Calculated properties

monoclinic Nb10Mo [C2/m], neutral interstitial O (O(i)), 33-atom cell, Nb-rich
functional: HSE06
remark: doubtful: it includes the strain energy of another functional's geometry
energy of formation: -4.15 eV

trigonal Ta2W3Mo4 [P-3m1]
functional: EAM (force field)
softest optical mode frequency at q = 0 (negative if unstable): 100.7 cm-1

tetragonal ScAg2Sb [P4/mmm], substitutional Nb impurity at the Sc site (Nb(Sc)), 1 in 8
functional: PBEsol
DOS near EF (about ±0.4 eV): 0.363 states/eV per atom

orthorhombic Cs2AgCuO4 [Amm2], neutral missing Cs atom (v(Cs)) (6-fold site), 32-atom cell
functional: r2SCAN
mean outward NN displacement Δr around the defect: 0.100 Å
maximum host-atom displacement: 0.278 Å

monoclinic ordered HfSn0.5Ge0.5O4 [P2/m], neutral interstitial H (H(i)), 24-atom cell, from the pure elements
functional: PBEsol
energy of formation: 0.70 eV

tetragonal CoPd4Al5 (101) surface [P4/mmm], 11.6 Å film
functional: PBEsol
work function φ: 4.30 eV

MgZnSe2 [Pmn21], Al substituting for Zn, 6.25% Al
functional: r2SCAN
unit-cell parameter a: 4.124 Å
lattice constant b: 8.234 Å
c-axis length: 5.798 Å
mean dopant-site bond length (CN = 4): 2.439 Å
relative change in volume per atom: 0.572 %

monoclinic CoAuCu4Sn6 (100) surface [C2/m], 6.2 Å film
functional: r2SCAN
surface energy σ: 1.04 J m-2

tetragonal Y5SiSe4 (100) surface [I4/m], 4.5 Å film
functional: MACE-MPA-0 (machine-learned potential)
surface energy σ: 0.84 J m-2

monoclinic Cu7Al3 [C2/m]
functional: PET-OMat-S (machine-learned potential)
bulk elastic modulus: 128 GPa

rhombohedral CuInHf2O6 [R3]
functional: DD-r2SCANH
computed largest Eg near the Fermi energy: 3.606 eV
computed energy gap between occupied and unoccupied states: 3.606 eV

hexagonal Ca5Mg [P-6m2]
functional: PBEsol
unit-cell parameter a: 3.799 Å
c-axis length: 18.18 Å